Within r2SCAN+U, Mn6OF11 (Cm) is found to have a Curie transition temperature of 38 K, a T$_{MFA}$ of 196 K, a Weiss temperature of 33 K, a magnon bandwidth of 52 meV, a spin-wave stiffness coefficient of 25 meV Å² and an exchange stiffness of 0.39 pJ/m. VWF$_6$ (R$\bar{3}$) was studied in r2SCAN+U, where its Curie transition temperature equals 106 K, its T$_{MFA}$ equals 148 K, its Weiss temperature equals 144 K, its magnon bandwidth equals 66 meV, its spin-wave stiffness coefficient equals 77 meV Å² and its exchange stiffness equals 1.4 pJ/m. Within r2SCAN+U, CaZrV2O7 (C2) is found to have a Curie transition temperature of 15 K, a T$_{MFA}$ of 268 K, a Weiss temperature of 268 K, a magnon bandwidth of 273 meV, a spin-wave stiffness coefficient of 33 meV Å² and an exchange stiffness of 0.18 pJ/m. KLi$_6$WO$_6$ (R$\bar{3}$m) was studied in r2SCAN+U, where its Curie transition temperature equals 1.1 K, its T$_{MFA}$ equals 1.4 K, its Weiss temperature equals 1.4 K, its magnon bandwidth equals 1.4 meV, its spin-wave stiffness coefficient equals 4.7 meV Å² and its exchange stiffness equals 0.01 pJ/m. Within r2SCAN meta-GGA, TiFeSi (Pnma) is found to have a Curie transition temperature of 673 K, a T$_{MFA}$ of 1000 K, a Weiss temperature of 1000 K and a magnon bandwidth of 420 meV. Within r2SCAN meta-GGA, KRaGdWO$_6$ (F$\bar{4}$3m) is found to have a Curie transition temperature of 0.69 K, a T$_{MFA}$ of 0.92 K, a Weiss temperature of 0.92 K, a magnon bandwidth of 0.11 meV, a spin-wave stiffness coefficient of 0.33 meV Å² and an exchange stiffness of 0.01 pJ/m. Within r2SCAN+U+rVV10, Cs$_2$NiBr$_5$ (I4mm) is found to have a Curie transition temperature of 74 K, a T$_{MFA}$ of 95 K, a Weiss temperature of 95 K, a magnon bandwidth of 94 meV, a spin-wave stiffness coefficient of 433 meV Å² and an exchange stiffness of 0.60 pJ/m. Within r2SCAN+U+rVV10, KMnVCl$_6$ (P312) is found to have a Curie transition temperature of 7.5 K, a T$_{MFA}$ of 22 K, a Weiss temperature of 15 K and a magnon bandwidth of 7.9 meV.